Calculated properties

At the SevenNet-l3i5 (machine-learned potential) level, Pt2Rh3 (space group R-3m) shows an elastic tensor component C44 of 48.10 GPa, a Voigt-Reuss-Hill Poisson ratio ν_VRH of 0.378, a longitudinal sound velocity vl (polycrystalline) of 4.619 km s⁻¹, a transverse wave speed cT in a polycrystalline solid of 2.048 km s⁻¹ and a Debye temperature ΘD from the average sound velocity of 280.0 K.